First-principles data

Q: What does PBEsol give for Pb3S2Se (space group P-3m1)?
A: The a-axis lattice constant is 4.215 Å and the c is 20.67 Å.

Task: estimate the PBEsol result for ordered Sn0.125Si0.375Ge0.5 (space group Cm).
Answer: a-axis lattice constant 13.37 Å, cell parameter along the b axis 4.020 Å, c 6.967 Å and β angle of the conventional unit cell 99.97 degrees

Task: estimate the PBE+D3(BJ) result for ordered InSbSe1.5Te1.5 (space group Cm).
Answer: a-axis lattice constant 19.38 Å, cell parameter along the b axis 4.148 Å, c 7.097 Å, density 6.448 g/cm^3, average distance from each atom to its closest neighbor 2.815 Å and β angle of the conventional unit cell 99.36 degrees

As measured, LaC2 (I4/mmm) has a = 3.934, c = 6.572 Å (CaC2 type, 297 K, neutron diffraction).
Q: What does r2SCAN give for CaC2-type lanthanum dicarbide?
A: The a-axis lattice constant is 3.950 Å and the c is 6.572 Å.

Task: estimate the PBEsol result for Al substituting for Ge (Al_Ge) (6-fold site) in Ge2N4Si (space group Imma) (1 in 8).
Answer: a-axis lattice constant 5.709 Å, cell parameter along the b axis 5.660 Å, c 8.080 Å, ⟨dNN⟩ (dopant site, 6-fold coordination) 1.973 Å and lattice volume change on a per-atom basis -0.428 %

Task: estimate the PBE result for SiC (space group Imm2) (under +2.25% of biaxial strain in the (110) plane).
Answer: a-axis lattice constant 3.085 Å, cell parameter along the b axis 3.166 Å and c 4.478 Å

Q: What does PBEsol give for ordered Ga0.5Al0.5As0.5Sb0.5 (space group P3m1)?
A: The a-axis lattice constant is 4.158 Å, the c is 6.863 Å, the density is 4.742 g/cm^3, the average distance from each atom to its closest neighbor is 2.509 Å and the smallest interatomic separation is 2.466 Å.

Task: estimate the PBEsol result for MoP3TaW (space group P3m1).
Answer: a-axis lattice constant 3.231 Å, c 9.687 Å, density 10.50 g/cm^3, average distance from each atom to its closest neighbor 2.456 Å and smallest interatomic separation 2.440 Å